Computed values

With r²SCAN, we obtain for a Ga atom (neighbours O at 1.83, 1.88 and 1.90 Å; nearest metal Ga at 2.72 Å; 1.77 Å from the defect) with the most spin in its sphere at an O vacancy holding one H (charge 0; as H on metal; the missing O was bonded to 2 Ga and 2 Zn; nearest metals Ga at 1.8 Å, Ga at 2.0 Å, Zn at 2.1 Å, Zn at 2.7 Å and Zn at 2.8 Å) in amorphous Ga-Zn-O with Ga:Zn = 2:1 (remark: a learned potential made the glass; this form is never the stable one in HSE06) an integrated s spin density within the atom's PAW sphere of 0.149 electrons, a p-electron spin moment of the atom within its PAW sphere of 0.119 electrons and a spin-up minus spin-down d occupation in the atom's PAW sphere of 0.005 electrons.

With HSE06 on r²SCAN geometries, we obtain for an O atom (neighbours Ga at 1.83 Å (which has 3 O), In at 2.05 Å (4 O), In at 2.15 Å (6 O); 3.7 Å from the defect) at an O vacancy holding one H (charge 0; as H on metal; the missing O was bonded to 2 In and 1 Ga; nearest metals In at 2.0 Å, In at 2.1 Å, Ga at 2.2 Å, Ga at 3.4 Å and In at 3.5 Å) in InGaZnO4 quenched into the amorphous state at 270 K ps⁻¹ (remark: a learned potential made the glass; the structure isn't a minimum in HSE06; this form is never the stable one in HSE06) an integrated s spin density within the atom's PAW sphere of 0.006 electrons and a p-electron spin moment of the atom within its PAW sphere of 0.070 electrons.

Calculations on an O atom (neighbours Ga at 1.85 Å (which has 4 O), Ga at 1.89 Å (4 O), Ga at 1.99 Å (4 O); 2.43 Å from the defect) at an O vacancy holding one H (charge 0; as H on metal; the missing O was bonded to 3 Ga; nearest metals Ga at 1.6 Å, Ga at 1.9 Å, Ga at 2.3 Å, In at 3.3 Å and In at 3.7 Å) in amorphous In-Ga oxide (In:Ga = 1:2) with LAK on r²SCAN geometries (remark: a learned potential made the glass; it may ionize in a larger cell; this form is never the stable one in HSE06) yield an integrated s spin density within the atom's PAW sphere of 0.009 electrons and a p-electron spin moment of the atom within its PAW sphere of 0.039 electrons.

Calculations on a Zn atom (neighbours O at 1.90 and 1.93 Å; nearest metal Zn at 2.59 Å; 2.83 Å from the defect) at an O vacancy holding one H (charge 0; as H on metal; the missing O was bonded to 1 Ga and 3 Zn; nearest metals Ga at 2.0 Å, Zn at 2.0 Å, Zn at 2.5 Å, Zn at 2.5 Å and Zn at 2.8 Å) in amorphous Ga-Zn-O with Ga:Zn = 1:2 with r²SCAN (remark: a learned potential made the glass; this form is never the stable one in HSE06) yield an integrated s spin density within the atom's PAW sphere of 0.078 electrons, a p-electron spin moment of the atom within its PAW sphere of 0.057 electrons and a spin-up minus spin-down d occupation in the atom's PAW sphere of 0.008 electrons.

Calculations on a Ga atom (neighbours O at 1.84, 1.86, 1.87 and 1.87 Å; nearest metal Ga at 2.89 Å; 6.69 Å from the defect) at an O vacancy holding one H (charge 0; as H on metal; the missing O was bonded to 3 Ga; nearest metals Ga at 2.0 Å, Ga at 2.1 Å, Ga at 2.1 Å, Ga at 3.0 Å and Ga at 3.2 Å) in amorphous Ga2O3 with HSE06 on r²SCAN geometries (remark: a learned potential made the glass; this form is never the stable one in HSE06) yield an integrated s spin density within the atom's PAW sphere of 0.003 electrons, a p-electron spin moment of the atom within its PAW sphere of 0.003 electrons and a spin-up minus spin-down d occupation in the atom's PAW sphere of 0.001 electrons.

With r²SCAN, we obtain for an O atom (neighbours Zn at 1.90 Å (which has 4 O), Zn at 1.95 Å (4 O), In at 2.00 Å (4 O); 2.76 Å from the defect) at an O vacancy holding one H (charge 0; as H on metal; the missing O was bonded to 3 In; nearest metals In at 2.0 Å, In at 2.0 Å, In at 2.3 Å, Zn at 2.8 Å and Zn at 3.0 Å) in a-InGaZnO (In:Ga:Zn = 4:2:3) (remark: a learned potential made the glass; it may ionize in a larger cell; this form is never the stable one in HSE06) an integrated s spin density within the atom's PAW sphere of 0.003 electrons and a p-electron spin moment of the atom within its PAW sphere of 0.067 electrons.

With HSE06 on r²SCAN geometries, we obtain for an H atom (neighbours Ga at 1.61 Å (which has 5 O); nearest O at 2.61 and 2.73 Å) at an O vacancy holding one H (charge 0; as H on metal; the missing O was bonded to 3 Ga; nearest metals Ga at 2.1 Å, Ga at 2.3 Å, Ga at 2.5 Å, Ga at 3.2 Å and In at 3.4 Å) in amorphous In-Ga oxide (In:Ga = 1:5) (remark: a learned potential made the glass; this form is never the stable one in HSE06) an integrated s spin density within the atom's PAW sphere of 0.001 electrons.

With LAK on r²SCAN geometries, we obtain for an O atom (neighbours Zn at 1.95 Å (which has 2 O), Zn at 1.98 Å (4 O), In at 2.10 Å (4 O), In at 2.39 Å (6 O); 3.16 Å from the defect) at an O vacancy holding one H (charge 0; as H on metal; the missing O was bonded to 1 In and 2 Zn; nearest metals Zn at 1.8 Å, Zn at 1.9 Å, In at 2.7 Å, Zn at 3.2 Å and Zn at 3.7 Å) in amorphous In-Zn-O with In:Zn = 1:1 (remark: a learned potential made the glass; this form is never the stable one in HSE06) an integrated s spin density within the atom's PAW sphere of 0.005 electrons and a p-electron spin moment of the atom within its PAW sphere of 0.053 electrons.

Calculations on an O atom (neighbours Ga at 1.88 Å (which has 4 O), Ga at 1.93 Å (3 O), Zn at 2.07 Å (4 O), Zn at 2.09 Å (4 O); 3.27 Å from the defect) at an O vacancy holding one H (charge 0; as H on metal; the missing O was bonded to 1 Ga and 2 Zn; nearest metals Ga at 1.8 Å, Zn at 1.9 Å, Zn at 1.9 Å, Zn at 3.2 Å and Zn at 3.3 Å) in amorphous Ga-Zn-O with Ga:Zn = 1:5 with LAK on r²SCAN geometries (remark: a learned potential made the glass; it may ionize in a larger cell; this form is never the stable one in HSE06) yield an integrated s spin density within the atom's PAW sphere of 0.010 electrons and a p-electron spin moment of the atom within its PAW sphere of 0.053 electrons.

Calculations on an O atom (neighbours Ga at 1.87 Å (which has 4 O), Zn at 1.94 Å (3 O), Zn at 2.11 Å (4 O), In at 2.26 Å (5 O); 2.51 Å from the defect) at an O vacancy with one H 2.1 Å away (charge 0; as H on metal; the missing O was bonded to 1 In, 1 Ga and 2 Zn; the metals nearest to the vacant site are Zn at 1.6 Å, Zn at 1.9 Å, In at 2.2 Å, Ga at 3.0 Å and Ga at 3.5 Å) in a-InGaZnO (In:Ga:Zn = 1:1:2) with LAK on r²SCAN geometries (remark: a learned potential made the glass; it may ionize in a larger cell; this form is never the stable one in HSE06) yield an integrated s spin density within the atom's PAW sphere of 0.003 electrons and a p-electron spin moment of the atom within its PAW sphere of 0.029 electrons.

With LAK on r²SCAN geometries, we obtain for a Ga atom (neighbours O at 1.97, 1.97, 2.00 and 2.16 Å; nearest metal Zn at 2.93 Å; 1.99 Å from the defect) with the most spin in its sphere at an O vacancy holding one H (charge 0; as H on metal; the missing O was bonded to 1 In, 1 Ga and 1 Zn; nearest metals Zn at 1.7 Å, Ga at 2.0 Å, In at 2.6 Å, Ga at 3.1 Å and Ga at 3.3 Å) in a-InGaZnO (In:Ga:Zn = 1:2:1) (remark: a learned potential made the glass; it may ionize in a larger cell; this form is never the stable one in HSE06) an integrated s spin density within the atom's PAW sphere of 0.168 electrons, a p-electron spin moment of the atom within its PAW sphere of 0.102 electrons and a spin-up minus spin-down d occupation in the atom's PAW sphere of 0.000 electrons.

With LAK on r²SCAN geometries, we obtain for an In atom (neighbours O at 2.16, 2.18, 2.26, 2.29 and 2.59 Å; nearest metal Zn at 2.86 Å; 1.78 Å from the defect) with the most spin in its sphere at an O vacancy with one H 2.4 Å away (charge 0; as H on metal; the missing O was bonded to 2 In and 1 Zn; the metals nearest to the vacant site are In at 1.8 Å, Zn at 1.8 Å, In at 2.4 Å, In at 3.1 Å and Zn at 3.7 Å) in amorphous In-Zn-O with In:Zn = 1:2 (remark: a learned potential made the glass; this form is never the stable one in HSE06) an integrated s spin density within the atom's PAW sphere of 0.096 electrons, a p-electron spin moment of the atom within its PAW sphere of 0.079 electrons and a spin-up minus spin-down d occupation in the atom's PAW sphere of 0.005 electrons.